DFT results

Formula  Space group  Case  Theory  Remark  Result
MoF6 adsorbed on hydroxylated β-Ga2O3(010) with 5.8 terminal OH and 5.8 bridging OH per nm²  -  not dissociated, surface concentration 0.73E14 cm-2  RPBE-D3//r2SCAN+rVV10  not checked against measurements; at best metastable, as a reacted form is lower in r2SCAN+rVV10; a bond of the surface opens  electronic adsorption energy ΔE_ads, exothermic negative -0.53 eV
α-cristobalite SiO2(101) with 4.9 single silanols per nm²  -  band of the skeletal bend at C bonded to three C and Ru (mixed with the C-C stretch of CH3 bonded to C; the highest in wavenumber of 4 such; one mode per cell) at the reacting site after the step O-H* + Ru(EtCp)(dmpd) → O-Ru(dmpd)* + EtCpH (dmpd = 2,4-dimethylpentadienyl), 1.6 nm² cell  r2SCAN+rVV10  not checked against measurements; the product may have lower forms  IR intensity per cell with the field normal to the surface 2.6 km/mol
vacant O site with 2 N occupying 2 adjacent O sites, near the amorphous HfO2/amorphous InGa3Zn2O8 interface  -  at a depth of 0.2 Å in amorphous HfO2 from interface 1  HISS  one site in one model; shallow levels aren't counted; includes a wider rearrangement of the stack; the defect moves or rebonds away from this site; a nearby site is lower; a lower state of another sort isn't counted; a more oxidized form may be more stable  stable charge state q at EF = EV (amorphous InGa3Zn2O8) 6 e
aqueous cleavage of the Si-O bond of Si(OSi(OH)3)2(OH)-OSi(OH)3 (a cluster model of SiO2) by water (helped by H3PO4)  -  plus 3 explicit H2O, etchant conc. 1 M, proceeding associatively  r2SCAN-D4/SMD//B3LYP-D4  this method missed its lab check; in ωB97M-V/SMD it lies below a neighboring minimum, so is no barrier from that side  relative Gibbs energy of TS2 (hydrogen transfer, 25 °C, separated reactants as zero) 52.5 kJ mol⁻¹
tantalum atom replacing iridium at the Σ3 [1-10](112) symmetric tilt grain boundary in IrAl of CsCl type  -  most open Ir substitutional site, solute coverage 1/0.88 nm⁻²  r²SCAN  not checked against measurements  impurity segregation energy with respect to a substitutional lattice site in bulk IrAl (negative if bound) -1.06 eV
Ni  Fm-3m  in tension along [111], other stresses relaxed  RPBE  the same calculation in PBEsol missed its lab check; in PBEsol an instability sets in before the peak  tensile σ_ideal (first true-stress peak) 30.8 GPa
In-Ga-Zn oxide (amorphous, 4:1:1 metal atomic ratio)  -  Zn atom (neighbours O at 1.91, 2.02, 2.16 and 2.16 Å; H at 1.73 Å; nearest metal In at 2.98 Å; 1.73 Å from the defect) at an O vacancy with one H 3.6 Å away (charge -1; as H on metal; the missing O was bonded to 2 In, 1 Ga and 1 Zn; the metals nearest to the vacant site are Zn at 1.8 Å, In at 1.8 Å, Zn at 2.5 Å, In at 2.7 Å and In at 3.5 Å)  LAK ΔSCF on r2SCAN geometries  not checked against measurements; a learned potential made the glass; it may ionize in a larger cell; metals trap two of the electrons, and in HSE06 such forms are almost never as stable as charge +1; without the cell's charged background, about 0.2 eV higher per unit of positive charge  core-electron binding energy shift ΔCEBE of Zn 2p from the Zn mean in the defect-free film 0.02 eV
surface reaction Al(CH3CH(CH2)CH3)Cl(ads) → AlCl(ads) + CH3CH(CH2)CH3(ads) on RuAl(110) with Al/Ru termination  -  -  harmonic transition-state theory on r2SCAN+rVV10//rev-vdW-DF2  the same calculation in rev-vdW-DF2 missed its lab check on barriers; the slab's lower magnetic state isn't used  log10 k_fwd (s⁻¹) at 200 °C 9.9; log10 k_fwd (s⁻¹) at 300 °C 10.3; log10 k_fwd (s⁻¹) at 400 °C 10.6; log₁₀(k_−1/s⁻¹), reverse step, per site with θ = 1 for each reacting adsorbate, T = 300 °C 7.9